1. monoclinic Ba2Ge2C3 [C2/m]: DFT (PBEsol) energy of formation -0.36 eV/atom
2. orthorhombic Hf12Re3Os6Ag5 [Cmmm]: r2SCAN meta-GGA energy of formation -0.47 eV/atom
3. orthorhombic Al7Cr8Sb8PoO48 [Cmm2]: r2SCAN+U energy of formation -2.18 eV/atom
4. orthorhombic Pt6Cu3H [Pmmn]: r2SCAN meta-GGA energy of formation -0.04 eV/atom
5. triclinic TlCuZn12S14 [P1]: r2SCANh energy of formation -0.91 eV/atom
6. orthorhombic AgB3O5 [Pna21]: HSE06 hybrid DFT energy of formation -2.13 eV/atom
7. monoclinic Bi19Sb5Se36 [Pm], non-spin-polarized: r2SCAN+rVV10 energy of formation -0.38 eV/atom
8. orthorhombic Ag3Ga2Te5 [Imm2]: r2SCAN meta-GGA energy of formation -0.26 eV/atom
9. enargite-type Cu3PSe4: r2SCAN meta-GGA energy of formation -0.21 eV/atom
10. hexagonal K2PbSi3O9 [P63/m]: r2SCAN meta-GGA energy of formation -2.48 eV/atom
11. orthorhombic TaNbBC [Cmcm]: r2SCAN meta-GGA energy of formation -0.73 eV/atom
12. monoclinic Cr3Ir2Au2 [P2/m]: r2SCAN meta-GGA energy of formation -0.11 eV/atom
13. orthorhombic Ba4La(BO3)3Te [C2221]: r2SCAN+rVV10 energy of formation -2.98 eV/atom
14. CsThIr4Si4 [P4/mmm]: r2SCAN+rVV10 energy of formation -0.76 eV/atom
15. cubic Co2AlSi [Fm-3m]: r2SCAN meta-GGA energy of formation -0.52 eV/atom
16. monoclinic ZnAl31As31Po [Cm]: r2SCANh energy of formation -0.63 eV/atom